DFT results

Formula  Space group  System  Method  Result
Ag1 F6 Fe1 Rb1  Pnma, #62  couplings: orders-hse06, transition: Néel, kelvin: 300  UppASD on a fit to orders in HSE06  frequency of the highest magnons at 300 K 76.3 THz; width of the highest magnons' line at 300 K 5.8 THz; Néel temperature that the spin dynamics takes 684 K
Fe1 O4 Ru1  I41md, #109  couplings: orders-hse06, transition: Néel, kelvin: 300  UppASD on a fit to orders in HSE06  frequency of the highest magnons at 300 K 22.1 THz; width of the highest magnons' line at 300 K 2.1 THz; Néel temperature that the spin dynamics takes 604 K
Fe1 La1 Mo1 O6 Sr1  P-42c, #112  couplings: orders-hse06, transition: Néel, kelvin: 300  UppASD on a fit to orders in HSE06  frequency of the highest magnons at 300 K 39.3 THz; width of the highest magnons' line at 300 K 4.4 THz; Néel temperature that the spin dynamics takes 481 K
CaCrSb  P4/nmm  couplings: orders-hse06, transition: Néel, kelvin: 300  UppASD on a fit to orders in HSE06  frequency of the highest magnons at 300 K 32.1 THz; width of the highest magnons' line at 300 K 2.3 THz; Néel temperature that the spin dynamics takes 658 K
Ba1 Fe3 O6 Rb1  C2221, #20  couplings: orders-hse06, transition: Néel, kelvin: 300  UppASD on a fit to orders in HSE06  frequency of the highest magnons at 300 K 34.9 THz; Néel temperature that the spin dynamics takes 1236 K